First-principles data

## oxygen vacancy in amorphous indium–gallium–zinc oxide (In:Ga:Zn atomic ratio 1:2:1), 171-atom sample no. 8
HSE06 (relaxed in HSE06) + transition-state theory with r²SCAN prefactors results
remark: a learned potential made the glass; not checked against measurements; the highest saddle's energy is only estimated; corrected for the glass's own relaxation
log₁₀ D_eff (cm² s⁻¹) at 100 °C, accounting for trapping in charge state 0, with the Fermi level at the conduction-band minimum: -21.1
log₁₀ D_eff (cm² s⁻¹) at 200 °C, accounting for trapping in charge state 0, with the Fermi level at the conduction-band minimum: -16.7
log₁₀ D_eff (cm² s⁻¹) at 300 °C, accounting for trapping in charge state 0, with the Fermi level at the conduction-band minimum: -13.8
log₁₀ D_eff (cm² s⁻¹) at 400 °C, accounting for trapping in charge state 0, with the Fermi level at the conduction-band minimum: -11.8

## zinc-blende Ge₀.₅Si₀.₅, point defect Mn_Si, ordered model, neutral, 3 unpaired electrons, 1e20 defects/cm³
PBEsol (partly with r²SCAN force constants) + T-matrix and Boltzmann transport results
remark: the same calculation in r2SCAN missed its lab check; leaves out scattering by the defect's spin or reorientation; rough, as its electronic state depends on the k-points; the real, disordered material conducts heat much less well
average phonon-defect scattering rate at 0.5 THz: 0.44 ns⁻¹
average phonon-defect scattering rate at 1 THz: 16 ns⁻¹
average phonon-defect scattering rate at 1.5 THz: 380 ns⁻¹
average phonon-defect scattering rate at 2 THz: 180 ns⁻¹
average phonon-defect scattering rate at 3 THz: 89 ns⁻¹
average phonon-defect scattering rate at 4 THz: 90 ns⁻¹

## α-cristobalite SiO2(101) with 4.9 single silanols per nm², etch step (*O)GeF3 + HCl(g) → *OH + GeClF3(g) (HCl breaking the last Ge-O back bond; once the site has reacted with 2 HF; Ge in place of the reacting Si atom; the site also has a dative bond to *OH), 1.63 nm² cell
HSE06-D3(BJ)//r²SCAN+rVV10 with a ωB97M-V cluster correction results
remark: not checked against measurements
reactant adsorption energy (negative if bound): -0.41 eV
ΔE (separated reactants → separated products): 0.00 eV
energy change on forming the adsorbed products from the separated reactants: -0.51 eV

## the reaction HCOOH* + Br* → HCOO* + HBr* on Mo(110) precovered with 5.3 Br per nm², 1.12 nm² cell
r²SCAN+rVV10//rev-vdW-DF2 results
remark: not checked against measurements; the layer rearranges into a higher form than its reference, and a lower one may exist
ΔE_rxn (species adsorbed separately): 1.12 eV

## one Rh atom on a free-standing octahedral (1T) SnS₂ monolayer missing one S atom from its upper face
RPBE on r²SCAN+rVV10 geometries results
remark: the same calculation in r2SCAN+rVV10 missed its lab check
adsorption energy at the most stable site, relative to the isolated atom (positive = bound): 5.16 eV
transition-state energy for penetration relative to the free atom: -2.87 eV
energy at the global minimum site vs. adatom on the pristine sheet: -1.11 eV
energy change from an adatom on the pristine sheet to the transition state for crossing the sheet: 1.18 eV

## polar orthorhombic (Pca21) ZrO2 with Sr on 3.12% of the cation sites and compensating vacancies on 1.56% of the O sites, (111) film at +2% biaxial strain, one quasi-random Zr31SrO63 cell
r²SCAN+rVV10 results
Bader charge of Sr (average): 1.60 e
Bader charge of Zr (average): 2.69 e
Bader charge of O (average): -1.35 e

## the reaction CH2CHCCH* → CHCHCCH* + H* on Co/Si-terminated CoSi2(110)
harmonic transition-state theory on optB88-vdW//rev-vdW-DF2 results
remark: the same calculation in rev-vdW-DF2 missed its lab check on barriers
log₁₀ of the forward rate constant k_f (s⁻¹) at 200 °C: 5.5
log₁₀ of the forward rate constant k_f (s⁻¹) at 300 °C: 6.8
log₁₀ of the forward rate constant k_f (s⁻¹) at 400 °C: 7.7
log10 of the reverse rate constant in s⁻¹ at 300 °C, per site at unit coverages: 5.9
log10 γ at 300 °C, γ = reaction probability per gas-surface collision: 0.0

## rutile TiO₂ supercell of 16 formula units with 3 Ti replaced by Ga and another 1 Ga added interstitially, lowest arrangement found, stress-free, space group P1, the ideal rutile cell's axes a ≤ b, single domain at 0 K and fixed strain
DFT (PBEsol) results
remark: the same calculation in r2SCAN+rVV10 missed its lab check; the rutile cell can't hold a distortion that may lower it; undoped rutile TiO2 comes out much too soft
effective dielectric constant along the c axis over a ±1 MV/cm field range: 55.1
field-induced polarisation along c at 1 MV/cm, stiffer sense: 4.72 μC cm⁻²
stored energy density U for a 1 MV/cm field in the less polarizable sense of the c axis: 2.35 J/cm³
induced dipole moment per unit volume at 1 MV/cm along +c or −c, whichever is dielectrically softer: 4.85 μC cm⁻²
electrostatic energy density stored under a field of 1 MV/cm applied in the softer sense of the c axis: 2.43 J/cm³

## amorphous HfO₂ with 6.7×10¹⁴ OH/cm², HfCl4 adsorbed on a full inhibitor layer of butanethiol (bound by BuSH + OH* → C4H9S* + H2O; 3.3 per nm²), 1.19 nm² cell
transition-state theory on ωB97M-V//r²SCAN+rVV10 results
remark: not checked against measurements; one patch of a glass that a learned potential made; with estimated vibrations
Arrhenius E_a for molecular desorption at 250 °C: 1.69 eV
base-10 logarithm of the rate constant for desorption of the intact molecule in s⁻¹ at 150 °C: -2.0
base-10 logarithm of the rate constant for desorption of the intact molecule in s⁻¹ at 250 °C: 1.9
base-10 logarithm of the rate constant for desorption of the intact molecule in s⁻¹ at 350 °C: 4.5

## cleavage of the Si(SiH₃)–F bond in gas-phase Si(SiH₃)F
PBE0-D3(BJ)//ωB97X-D3(BJ) results
remark: not checked against measurements
BDE at 0 K: 5.77 eV

## ionizing collision of an electron with a free MoO₂ molecule producing MoO + O⁺ + 2e
PBE0-D3(BJ)//ωB97X-D3(BJ) results
remark: not checked against measurements
thermochemical threshold at 0 K: 19.99 eV

## CH₃CH₂C(O)CHCHCHCH* + O* → CH₃CHC(O)CHCHCHCH* + OH* step on the (111) surface of Ni
harmonic transition-state theory on RPBE//rev-vdW-DF2 results
remark: close to its periodic image, so may depend on the cell's size; the barrier may be too low, as DFT didn't follow the whole path
log10 of the reverse rate constant in s⁻¹ at 300 °C, per site at unit coverages: 9.0